Compound, Symmetry, System, Method, e²Qq/h of ¹¹⁵In [MHz], ∫(ρ↑ − ρ↓) dV over the atom's Voronoi cell [electrons]
bixbyite In2O3, -, "defect pair of the oxygen self-interstitial and the oxygen self-interstitial, charge +1, spin 1/2, about C1 symmetry, nucleus: In with 6 O at 2.09 to 2.23 Å, 2.2 Å from the atom with the most spin", DD-PBE0 on HSE06 geometries, 221, -0.002
InGaZnO4, P2/m, "Ga on Zn's site next to a vacancy of In, Ga and Zn ordered in rows, charge -1, spin 1/2, on the In site with 6 O at a mean 2.19 Å, about Cs symmetry, nucleus: In with 6 O at 2.11 to 2.29 Å, 3.97 Å from the atom with the most spin, mean of 2 alike", PBEsol on HSE06 geometries, -133, 0.000